DFT results

## O migration along the N-terminated Rh(111)/TiN(111) coincidence interface, 16:13 supercell match, relative rotation 13.9°, with the strain (-0.4% and -0.4%) applied to TiN
GGA-PBEsol results
remark: the same calculation in r2SCAN missed its lab check; an idealized interface; metastable, as the host can rebuild around the defect
diffusion barrier of interstitial O along [-101]: 1.36 eV
diffusion barrier of interstitial O along [1-21]: 1.36 eV